1. tetragonal Cd<sub>5</sub>OTe<sub>4</sub> (No. 119): HSE06 (remark: without LO-TO splitting) top optical phonon 268 cm⁻¹
2. ZrPtRuZn (F-43m): r2SCAN (remark: without LO-TO splitting) top optical phonon 209 cm⁻¹
3. tetragonal magnesium beryllium zinc sulfide (MgBe<sub>2</sub>ZnS<sub>4</sub>) (No. 111), under biaxial strain of +2% in the (001) plane: HSE06 (remark: without LO-TO splitting) top optical phonon 548 cm⁻¹
4. CaVZnF6 (P312), +3.6% biaxial strain in the (0001) plane: CAM-B3LYP (remark: without LO-TO splitting) top optical phonon 437 cm⁻¹
5. trigonal TiTaHfRu<sub>3</sub> intermetallic (No. 156): PBEsol (remark: without LO-TO splitting) top optical phonon 232 cm⁻¹
6. monoclinic SnPb<sub>5</sub>S<sub>2</sub>Te<sub>4</sub> (No. 6), under biaxial strain of -1.2% in the (100) plane: PET-OMAD-S (machine-learned potential) (remark: without LO-TO splitting) top optical phonon 174 cm⁻¹
7. BeCd2O3 (Imm2), on the lattice of BeMg2O3: r2SCAN (remark: without LO-TO splitting) top optical phonon 1049 cm⁻¹
8. tetragonal zirconium platinum gallium antimonide (Zr<sub>2</sub>Pt<sub>2</sub>GaSb) (No. 122), pressurized to 4 GPa: PET-MAD-S 1.6 (machine-learned potential) (remark: without LO-TO splitting) top optical phonon 237 cm⁻¹
9. monoclinic Ga<sub>2</sub>InAsSb<sub>2</sub> (No. 8): r2SCAN (remark: without LO-TO splitting) top optical phonon 246 cm⁻¹
10. cubic nickel orthogermanate (No. 227), under biaxial strain of +2% in the (001) plane: rigid-ion Morse (force field) (remark: without LO-TO splitting) top optical phonon 869 cm⁻¹
11. hexagonal dimanganese nitride (No. 194), under biaxial strain of +3.6% in the (0001) plane: PBEsol (remark: without LO-TO splitting) top optical phonon 540 cm⁻¹
12. orthorhombic Ga<sub>5</sub>As<sub>4</sub>Bi (No. 44): PBEsol (remark: without LO-TO splitting) top optical phonon 257 cm⁻¹
13. hexagonal dinickel germanide (No. 194), under biaxial strain of +1% in the (11-20) plane: PBEsol (remark: without LO-TO splitting) top optical phonon 301 cm⁻¹
14. rhombohedral InBNP (No. 160), pressurized to 10 GPa: PET-OMAD-S (machine-learned potential) (remark: without LO-TO splitting) top optical phonon 979 cm⁻¹
15. cubic Rh<sub>7</sub>Ga intermetallic (No. 225): HSE06 (remark: without LO-TO splitting) top optical phonon 265 cm⁻¹
16. monoclinic Nb<sub>3</sub>Ge<sub>5</sub>As (No. 5): PBEsol (remark: without LO-TO splitting) top optical phonon 266 cm⁻¹